Simulation summary

* Hg₂ZnTe₃ (Cc, #9), F-for-Te substitution (F(Te)), 4a (0.12, 0.43, 0.36): r2SCAN+rVV10 with HSE06 band edges (remark: further charges may be stable) charge-state transition level (-1/+1) referenced to the VBM 0.57 eV, charge-state transition level (-1/+1) under the CBM 0.09 eV
* Zn₄P₆N₁₂S (I4̄3m, #217), interstitial N (Nᵢ): HSE06 charge-state transition level (0/+1) referenced to the VBM 1.75 eV, charge-state transition level (0/+1) under the CBM 4.07 eV, charge-state transition level (-1/0) referenced to the VBM 3.12 eV, charge-state transition level (-1/0) under the CBM 2.70 eV, charge-state transition level (-3/-1) referenced to the VBM 5.19 eV, charge-state transition level (-3/-1) under the CBM 0.63 eV
* Na₈Ga₂O₇ (P2₁/c, #14), missing O atom (V(O)), on the 4e position, fractional coordinates 0.04, 0.65, 0.61: r2SCAN with HSE06 band edges (remark: further charges may be stable) charge-state transition level (+1/+2) referenced to the VBM 1.96 eV, charge-state transition level (+1/+2) under the CBM 2.02 eV, charge-state transition level (0/+1) referenced to the VBM 2.57 eV, charge-state transition level (0/+1) under the CBM 1.41 eV
* wurtzite AlN, Zr-for-Al substitution next to a Hf-for-Al substitution (Zr(Al)–Hf(Al)): HSE06 charge-state transition level (+1/+2) referenced to the VBM 3.53 eV, charge-state transition level (+1/+2) under the CBM 2.06 eV, charge-state transition level (0/+1) referenced to the VBM 4.19 eV, charge-state transition level (0/+1) under the CBM 1.41 eV, charge-state transition level (-1/0) referenced to the VBM 4.93 eV, charge-state transition level (-1/0) under the CBM 0.67 eV
* CuSbS₃ (R3̄, #148), W-for-Sb substitution (W(Sb)): HSE06 charge-state transition level (0/+1) referenced to the VBM 0.55 eV, charge-state transition level (0/+1) under the CBM 0.32 eV
* AgMnO₄ (P2₁/c, #14), missing Ag atom (V(Ag)): HSE06 charge-state transition level (-1/0) referenced to the VBM 0.18 eV, charge-state transition level (-1/0) under the CBM 1.26 eV
* Zn2TeSe (I-42d), Te on Zn's site: DD-RSH-CAM charge-state transition level (+1/+2) referenced to the VBM 0.44 eV, charge-state transition level (+1/+2) under the CBM 2.36 eV, charge-state transition level (0/+1) referenced to the VBM 0.91 eV, charge-state transition level (0/+1) under the CBM 1.89 eV, charge-state transition level (-1/0) referenced to the VBM 1.88 eV, charge-state transition level (-1/0) under the CBM 0.92 eV
* BiRhSe (P2₁3, #198), Cl-for-Se substitution (Cl(Se)): HSE06 (remark: further charges may be stable) charge-state transition level (0/+1) referenced to the VBM 0.68 eV, charge-state transition level (0/+1) under the CBM 0.02 eV
* stannite-type Cu₂MgSnS₄, N-for-S substitution (N(S)): DD-RSH-CAM charge-state transition level (-1/0) referenced to the VBM 1.49 eV, charge-state transition level (-1/0) under the CBM 0.59 eV
* YAl₇N₈ (Cm, #8), missing N atom (V(N)), 2a (0.7, 0, 0.01): r2SCAN with HSE06 band edges (remark: further charges may be stable) charge-state transition level (+2/+3) referenced to the VBM 1.24 eV, charge-state transition level (+2/+3) under the CBM 3.29 eV, charge-state transition level (+1/+2) referenced to the VBM 1.49 eV, charge-state transition level (+1/+2) under the CBM 3.04 eV, charge-state transition level (0/+1) referenced to the VBM 4.00 eV, charge-state transition level (0/+1) under the CBM 0.53 eV
* molybdenite (MoS₂) (P6₃/mmc, #194), Zr-for-Mo substitution (Zr(Mo)): r2SCAN+rVV10 with HSE06 band edges charge-state transition level (-1/0) referenced to the VBM 0.35 eV, charge-state transition level (-1/0) under the CBM 1.13 eV, charge-state transition level (-2/-1) referenced to the VBM 0.77 eV, charge-state transition level (-2/-1) under the CBM 0.70 eV
* Bi2OS2 (P4/nmm), interstitial S: r2SCAN+rVV10 with HSE06 band edges charge-state transition level (0/+4) referenced to the VBM 0.59 eV, charge-state transition level (0/+4) under the CBM 0.70 eV
* InGaZnO₄ (P2/m, #10), Sn-for-Ga substitution next to a Si-for-Ga substitution (Sn(Ga)–Si(Ga)), ordered alloy: PBE0 (remark: at or just beyond a band edge in HSE06) charge-state transition level (0/+2) referenced to the VBM 3.42 eV, charge-state transition level (0/+2) under the CBM 0.26 eV
* BiSb₃O₉ (P2₁/m, #11), Ni-for-Sb substitution (Ni(Sb)), Wyckoff position 4f (0.47, 0.01, 0.7): HSE06 charge-state transition level (+2/+3) referenced to the VBM 0.55 eV, charge-state transition level (+2/+3) under the CBM 3.13 eV, charge-state transition level (-3/-2) referenced to the VBM 2.15 eV, charge-state transition level (-3/-2) under the CBM 1.53 eV
* alpha-AgSbS₂ (C2/c, #15), Eu-for-Ag substitution (Eu(Ag)), on the 4e position, fractional coordinates 0, 0.49, 0.25: r2SCAN with HSE06 band edges (remark: further charges may be stable) charge-state transition level (0/+1) referenced to the VBM 1.71 eV, charge-state transition level (0/+1) under the CBM 0.41 eV
* Ag₂ZnSnS₄ (I4̄, #82), Sr-for-Ag substitution (Sr(Ag)), 2c site (0, 0.5, 0.25): HSE06 charge-state transition level (0/+1) referenced to the VBM 1.61 eV, charge-state transition level (0/+1) under the CBM 0.03 eV
* cuspidine-type Pr₄Ga₂O₉, missing Ga atom (V(Ga)), on the 4e position, fractional coordinates 0.28, 0.69, 0.87: HSE06 (remark: 4f levels left out) charge-state transition level (0/+1) referenced to the VBM 1.33 eV, charge-state transition level (0/+1) under the CBM 3.82 eV, charge-state transition level (-3/0) referenced to the VBM 2.37 eV, charge-state transition level (-3/0) under the CBM 2.78 eV
* Ga₄SiO₈ (C2/m, #12), Si antisite on the Ga site (Si(Ga)), 4i site at (0.46, 0, 0.28): r2SCAN with HSE06 band edges charge-state transition level (0/+1) referenced to the VBM 4.55 eV, charge-state transition level (0/+1) under the CBM 0.04 eV
* delta-GeS₂, S antisite on the Ge site (S(Ge)): HSE06 charge-state transition level (+1/+2) referenced to the VBM 0.58 eV, charge-state transition level (+1/+2) under the CBM 2.78 eV, charge-state transition level (0/+1) referenced to the VBM 1.11 eV, charge-state transition level (0/+1) under the CBM 2.24 eV, charge-state transition level (-1/0) referenced to the VBM 2.03 eV, charge-state transition level (-1/0) under the CBM 1.33 eV
* SrCaNF (R3m, #160), Li-for-Sr substitution (Li(Sr)): HSE06 (remark: further charges may be stable) charge-state transition level (-1/0) referenced to the VBM 0.60 eV, charge-state transition level (-1/0) under the CBM 2.25 eV
* AgSO₃F (P2₁, #4), missing F atom (V(F)), 2a (0.24, 0.76, 0.62): r2SCAN with HSE06 band edges charge-state transition level (-1/0) referenced to the VBM 2.03 eV, charge-state transition level (-1/0) under the CBM 2.37 eV
* ZnTe (F-43m), Zn on Te's site: HSE06 charge-state transition level (-2/-1) referenced to the VBM 2.03 eV, charge-state transition level (-2/-1) under the CBM 0.29 eV
* BaSr3O4 (Cmmm), interstitial H: DD-RSH-CAM charge-state transition level (-1/+1) referenced to the VBM 4.24 eV, charge-state transition level (-1/+1) under the CBM 1.40 eV
* antifluorite Mg₂Sn (Fm3̄m, #225), interstitial Li atom (Liᵢ): HSE06 charge-state transition level (0/+1) referenced to the VBM 0.20 eV, charge-state transition level (0/+1) under the CBM 0.00 eV
* wurtzite ZnO (P63mc), F on O's site next to N on O's site: PBE0 (remark: F_O–N_O(+5) has rearranged away from the named sites; F_O–N_O(+5) may not be converged) charge-state transition level (+1/+5) referenced to the VBM 0.38 eV
* trigonal Se (P3121), N on Se's site: HSE06 charge-state transition level (0/+1) referenced to the VBM 0.14 eV, charge-state transition level (0/+1) under the CBM 1.43 eV, charge-state transition level (-1/0) referenced to the VBM 0.71 eV, charge-state transition level (-1/0) under the CBM 0.86 eV
* rutile TiO₂, interstitial O (Oᵢ): r2SCAN with HSE06 band edges (remark: further charges may be stable) charge-state transition level (-2/0) referenced to the VBM 1.74 eV, charge-state transition level (-2/0) under the CBM 1.65 eV
* cubic GaSb, Ga antisite on the Sb site (Ga(Sb)): HSE06 (remark: Ga_Sb(0) may not be converged; Ga_Sb(-1) may not be converged) charge-state transition level (-1/0) referenced to the VBM 0.09 eV, charge-state transition level (-1/0) under the CBM 0.67 eV
* AgInW₂O₈ (P2/c, #13), N-for-O substitution (N(O)), at (x, y, z) = (0.38, 0.12, 0.9), Wyckoff 4g: DD-RSH-CAM charge-state transition level (-1/+1) referenced to the VBM 1.66 eV, charge-state transition level (-1/+1) under the CBM 3.05 eV
* Pb₅ZrTi₄O₁₅ (Cmm2, #35), N-for-O substitution (N(O)), 8f site, fractional coordinates 0.25, 0.35, 0.35: r2SCAN with HSE06 band edges charge-state transition level (+2/+3) referenced to the VBM 0.34 eV, charge-state transition level (+2/+3) under the CBM 2.87 eV
* LaYZn₂As₂O₂ (P4mm, #99), missing Zn atom (V(Zn)): r2SCAN with HSE06 band edges (remark: further charges may be stable) charge-state transition level (-2/0) referenced to the VBM 0.14 eV, charge-state transition level (-2/0) under the CBM 1.43 eV
* Mg₂SnSiP₄ (I4̄, #82), Pr-for-Mg substitution (Pr(Mg)), 2c site (0, 0.5, 0.25): r2SCAN with HSE06 band edges (remark: 4f levels left out) charge-state transition level (0/+1) referenced to the VBM 2.10 eV, charge-state transition level (0/+1) under the CBM 0.24 eV, charge-state transition level (-1/0) referenced to the VBM 2.10 eV, charge-state transition level (-1/0) under the CBM 0.24 eV